According to HSE06 hybrid DFT, the ($\mathrm{Ge_{Si}}$ + $\mathrm{Na_{i}}$) complex in diamond cubic Si (space group Fd-3m, cubic) (remark: shallow levels aren't counted) has an only stable charge of 1 e. At the HSE06 hybrid DFT level, the ($\mathrm{Sb_{Ge}}$ + $\mathrm{H_{i}}$) complex in alpha-Ge (remark: shallow levels aren't counted) shows an only stable charge of 0 e. At the HSE06 hybrid DFT level, the ($\mathrm{Sc_{Ga}}$ + $\mathrm{Sc_{Ga}}$) complex in hexagonal GaN (remark: shallow levels aren't counted) shows an only stable charge of 0 e. According to HSE06 hybrid DFT, the ($\mathrm{F_{O}}$ + $\mathrm{Ge_{In}}$) complex in bixbyite In$_2$O$_3$ (remark: shallow levels aren't counted) has an only stable charge of 2 e. According to HSE06 hybrid DFT, the ($\mathrm{Si_{As}}$ + $\mathrm{Sn_{Ga}}$) complex in ZB GaAs (remark: shallow levels aren't counted) has an only stable charge of 0 e. At the HSE06 hybrid DFT level, the ($\mathrm{Al_{Ga}}$ + $\mathrm{Hf_{In}}$) complex in Ga1 In1 O4 Zn1 (space group P2/m, monoclinic) (ordered alloy structure) (remark: shallow levels aren't counted) shows an only stable charge of 1 e. According to HSE06 hybrid DFT, C on Si's site next to C on Si's site in zinc-blende SiGe (space group F-43m) (an ordered alloy) (remark: C_Si–C_Si can rearrange into a lower defect; shallow levels aren't counted) has an only stable charge of 0 e.